Simulation summary

Q: What does r2SCAN+rVV10 give for the band of the C-C stretch of CH3 bonded to C (mixed with the rock of CH3 bonded to C; the higher in wavenumber of 2 such; 3 modes per cell) at the reacting site after the step O-H* + Hf(OiPr)4 → O-Hf(OiPr)3* + iPrOH on α-cristobalite SiO2(101) with a single-silanol density of 4.9 nm⁻² (1.6 nm² cell) (remark: such values missed their lab check in r2SCAN+rVV10; the product may have lower forms)?
A: The intensity-weighted mean harmonic frequency is 1154 cm-1 and the ν̃_harm with H replaced by ²H is 914 cm-1.